Mo2Al8Si [C2/m]
functional: r²SCAN
electric field gradient (EFG) V_zz at molybdenum nuclei: 4.17 ×10²¹ V/m²
EFG asymmetry (Mo): 0.33
absolute value of eQV_zz/h at the molybdenum nucleus: 2.22 MHz
highest pure quadrupole resonance frequency of molybdenum: 0.651 MHz
electric field gradient (EFG) V_zz at silicon nuclei: -10.0 ×10²¹ V/m²
EFG asymmetry (Si): 0.12